Calculated properties

Formula; Symmetry; Case; Method; Remark; log10 of the F tracer diffusion coefficient (or its upper bound) at 600 K with 2% F vacancies, from MD with a universal interatomic potential [cm²/s]; log σ_ion (or upper bound) for F from uMLIP MD at T = 600 K and 2% F-site vacancy concentration [S/cm]
AuNiF6; R-3; element: F, temperature: 600, vacancies: 2; PET-OMat, by classical dynamics; an upper limit; -7.03; -2.11